{"compound": "HgMgTe2", "space_group": "No. 122", "method": "hybrid DFT (HSE06)", "bulk modulus K [GPa]": 39}
{"compound": "Al3PdSr2", "space_group": "No. 187", "method": "hybrid DFT (HSE06)", "bulk modulus K [GPa]": 43}